Calculated properties

When polar orthorhombic (Pca21) ZrO2 ((011) film at +2% biaxial strain, single domain, axis 1 the long one and 3 along the polarization as counted from fluorite) is calculated with DFT-r2SCAN (remark: not checked against measurements), the elastic stiffness constant C44 is 82 GPa, the elastic stiffness constant C55 is 61 GPa and the elastic stiffness constant C66 is 103 GPa.
When gadolinium-doped Hf0.5Zr0.5O2 in the polar Pca2_1 phase, Gd on 6.25% of cation sites with compensating V_O on 1.56% of O sites (single-domain (111) epitaxial film at -2% in-plane biaxial strain, single Hf15Zr15Gd2O63 SQS, 1 ∥ long axis, 3 ∥ polarization defined relative to the fluorite phase) is calculated with DFT-r2SCAN (remark: not checked against measurements), the elastic stiffness constant C44 is 86 GPa, the elastic stiffness constant C55 is 81 GPa and the elastic stiffness constant C66 is 119 GPa.